Computed values

| Formula | Symmetry | Theory | Result |
|---|---|---|---|
| Cu2InCrS4 | Cm | HSE06 | HSE06 band gap 1.55 eV |
| Ag2CuAsS4 | Pmn21 | r2SCAN | K0 62 GPa; G 19 GPa; tensile modulus 52 GPa |
| rhombohedral As1 I1 Sr2 | R3̄m | r2SCAN | optical dielectric constant 5.35 |
| orthorhombic I4 Pb1 Tl2 | Cmmm | r2SCAN+rVV10 | cell volume per atom 46.2 Å³ per atom |